VS⁺ + S + 2e⁻ channel in electron ionization of gaseous VS2; PBE0-D3(BJ)//ωB97X-D3(BJ) (remark: not checked against measurements); 0 K thermochemical threshold energy: 11.52 eV
the gas-phase dissociative electron attachment e⁻ + PtBr2(CO)2 → PtBr(CO)2 + Br⁻; PBE0-D3(BJ)//ωB97X-D3(BJ) (remark: not checked against measurements); 0 K thermochemical threshold energy: -0.41 eV
gas-phase ion-pair dissociation e⁻ + WOCl4(OH2) → WCl4(OH2)⁺ + O⁻ + e⁻; B2GP-PLYP-D3(BJ)//ωB97X-D3(BJ) (remark: not checked against measurements); 0 K thermochemical threshold energy: 12.50 eV
gas-phase ion-pair dissociation e⁻ + MoF5 → MoF4⁺ + F⁻ + e⁻; CCSD(T)//ωB97X-D3(BJ) (remark: not checked against measurements; some of this molecule's thresholds have a large triples correction); 0 K thermochemical threshold energy: 10.20 eV
polar dissociation of an isolated IrF(NH2) molecule to IrF⁺ and NH2⁻ by electron impact; PBE0-D3(BJ)//ωB97X-D3(BJ) (remark: not checked against measurements; a ground state's spin is unsure); 0 K thermochemical threshold energy: 12.53 eV
gas-phase DEA reaction WO2S + e⁻ → WOS⁻ + O; B2GP-PLYP-D3(BJ)//ωB97X-D3(BJ) (remark: not checked against measurements); 0 K thermochemical threshold energy: 4.53 eV
gas-phase dissociative ionization e⁻ + Ta(NtBu)(NMe2)3 → Ta(NtBu)(NMe2)2⁺ + NMe2 + 2 e⁻; PBE0-D3(BJ)//ωB97X-D3(BJ) (remark: not checked against measurements); 0 K thermochemical threshold energy: 9.70 eV
the gas-phase dissociative electron attachment e⁻ + MgMe(NH2) → MgMe⁻ + NH2; r2SCAN-D4//ωB97X-D3(BJ) (remark: not checked against measurements); 0 K thermochemical threshold energy: 2.62 eV
gas-phase dissociative ionization e⁻ + SnCl2(py) → SnCl2⁺ + pyridine + 2 e⁻, py: pyridine; PBE0-D3(BJ)//ωB97X-D3(BJ) (remark: not checked against measurements); 0 K thermochemical threshold energy: 10.86 eV
non-resonant production of the Au⁺/Cl⁻ ion pair by electron impact on gaseous AuCl; PBE0-D3(BJ)//ωB97X-D3(BJ) (remark: not checked against measurements); 0 K thermochemical threshold energy: 8.67 eV
gas-phase DEA reaction ZrOI2 + e⁻ → ZrOI⁻ + I; r2SCAN-D4//ωB97X-D3(BJ) (remark: not checked against measurements; includes a large, rough spin-orbit shift); 0 K thermochemical threshold energy: 2.05 eV
electron-attachment-induced cleavage of vapor-phase FeCl3 into neutral FeCl2 and the atomic chlorine anion; B2GP-PLYP-D3(BJ)//ωB97X-D3(BJ) (remark: not checked against measurements); 0 K thermochemical threshold energy: -1.35 eV